DFT results

* Σ3 (111)[11̄0] symmetric tilt grain-boundary diffusion of the substitutional Co–vacancy pair, vacancy on Al sites, in CsCl-type RhAl: r2SCAN meta-GGA (remark: not checked against measurements) segregation energy of the defect from the RhAl lattice interior (negative = trapped at the boundary) -0.87 eV